DFT results

Crystal	Case	Method	Remark	Change in adsorbate binding energy from the clean surface (positive = weakened, negative = strengthened) [eV]
HI adsorbed on the (0001) surface of Ru precovered with 1.9 chd per nm²	1.59 nm² cell, chd: 1,3-cyclohexadiene	rev-vdW-DF2	this method missed its lab check on clean surfaces; an adsorbed state may be short-lived; the clean surface's cell may differ in width	0.07
Al(CH$_{3}$)$_{3}$ adsorbed on a Rh(111) slab already carrying 2.5 Me-amd per nm²	1.57 nm² cell, Me-amd: N,N'-dimethylacetamidinate	rev-vdW-DF2	this method missed its lab check on clean surfaces; an adsorbed state may be short-lived; the clean surface's cell may differ in width	0.68
Mo(CO)₆ on Mo(321) with 10.8 preadsorbed H atoms per nm²	slab cell with a surface area of 1.67 nm²	RPBE//rev-vdW-DF2	the same calculation in rev-vdW-DF2 missed its lab check on clean surfaces; it may split as it lands; an adsorbed state may be short-lived	1.94